Simulation summary

r²SCAN with a full core hole gives an O atom (neighbours Ga at 1.88 Å (which has 4 O), Zn at 1.93 Å (4 O), Zn at 2.08 Å (4 O), Zn at 2.11 Å (4 O); 2.5 Å from the defect) at an O vacancy (charge +2; the missing O was bonded to 1 In, 1 Ga and 2 Zn; nearest metals Zn at 2.1 Å, In at 2.2 Å, Zn at 2.3 Å, Ga at 2.6 Å and Ga at 3.6 Å) in a-InGaZnO$_{4}$ (cooling rate 3 K/ps) (broadened by 1 eV, energy scale aligned to the experimental peak of ZnO) (remark: such values missed their lab check; a learned potential made the glass; includes a lasting rearrangement of the glass) an oxygen K-edge XAS onset (0.25 Mb cross-section threshold) of 532.37 eV, an intensity-weighted mean energy of the O K-edge absorption (528–548 eV) of 538.82 eV, a 1st peak energy in O K-XANES (of 3 peaks) of 534.2 eV, an E$_{peak}$ (O K-edge XAS, 2nd of 3 peaks) of 536.4 eV and an O K-edge XANES peak position (peak 3 of 3) of 543.0 eV.
r²SCAN with a full core hole predicts that an O atom (neighbours Ga at 1.81 Å (which has 4 O), Zn at 1.88 Å (4 O), Zn at 1.96 Å (4 O)) in amorphous Ga-Zn oxide (Ga:Zn = 1:1) (defect-free, quenched sample 5, 1 eV broadening, energy scale calibrated to ZnO's measured peak) (remark: such values missed their lab check; a learned potential made the glass) has an oxygen K-edge XAS onset (0.25 Mb cross-section threshold) of 532.42 eV, an intensity-weighted mean energy of the O K-edge absorption (528–548 eV) of 538.70 eV and an energy of the absorption maximum in the single-peaked O K-edge spectrum of 537.0 eV.
r²SCAN with a full core hole predicts that an O atom (neighbours Ga at 1.86 Å (which has 4 O), Ga at 1.87 Å (4 O), Ga at 2.13 Å (5 O)) in amorphous In-Ga mixed oxide with a molar In-to-Ga ratio of 1:5 (defect-free, melt-quenched sample 3, broadened by 1 eV, energy scale aligned to the experimental peak of ZnO) (remark: such values missed their lab check; a learned potential made the glass) has an oxygen K-edge XAS onset (0.25 Mb cross-section threshold) of 532.36 eV, an intensity-weighted mean energy of the O K-edge absorption (528–548 eV) of 538.72 eV, a 1st peak energy in O K-XANES (of 4 peaks) of 534.4 eV, an E$_{peak}$ (O K-edge XAS, 2nd of 4 peaks) of 537.0 eV, an O K-edge XANES peak position (peak 3 of 4) of 538.5 eV and an O K-edge XAS peak position (4th of 4 peaks) of 540.1 eV.
r²SCAN with a full core hole gives an O atom (neighbours In at 2.08 Å (which has 5 O), In at 2.12 Å (5 O), In at 2.15 Å (6 O); 3.88 Å from the defect) at an O vacancy (charge 0; the missing O was bonded to 3 In; nearest metals In at 1.6 Å, In at 1.7 Å, In at 2.0 Å and In at 3.8 Å) in amorphous In-Zn mixed oxide with a molar In-to-Zn ratio of 5:1 (broadened by 1 eV, energy scale aligned to the experimental peak of ZnO) (remark: such values missed their lab check; a learned potential made the glass) an oxygen K-edge XAS onset (0.25 Mb cross-section threshold) of 531.13 eV, an intensity-weighted mean energy of the O K-edge absorption (528–548 eV) of 538.56 eV, a 1st peak energy in O K-XANES (of 4 peaks) of 532.6 eV, an E$_{peak}$ (O K-edge XAS, 2nd of 4 peaks) of 535.1 eV, an O K-edge XANES peak position (peak 3 of 4) of 537.0 eV and an O K-edge XAS peak position (4th of 4 peaks) of 544.0 eV.